Crystal & Symmetry & System & Functional & Remark & Result \\
\hline
zincblende GaP & - & phosphorus on the gallium site (P_Ga), spin-1/2 defect with charge -1 in a roughly C_3v configuration & PBEsol on HSE06 geometries & - & total spin population on the Ga atoms 0.19 electrons; total spin population on the P atoms 0.81 electrons \\
wurtzite GaN & P6₃mc, No. 186 & scandium–manganese defect pair (Sc_Ga–Mn_Ga), defect charge +2, total spin 1, approximate point group Cs & r²SCAN on HSE06 geometries & - & total spin population on the Ga atoms 0.11 electrons; total spin population on the Mn atoms 1.94 electrons; total spin population on the N atoms -0.06 electrons; total spin population on the Sc atoms 0.01 electrons \\
beta-Ga₂O₃ & - & vacancy–zinc defect pair (V_O–Zn_Ga), q = 0, S = 1/2, O site (3 Ga neighbors, d_avg = 1.91 Å) and Ga site (6 O neighbors, d_avg = 2.00 Å), point group ~C1 & DD-PBE0 on HSE06 geometries & this charge is never the stable one & total spin population on the Ga atoms 0.59 electrons; total spin population on the O atoms 0.35 electrons; total spin population on the Zn atoms 0.06 electrons \\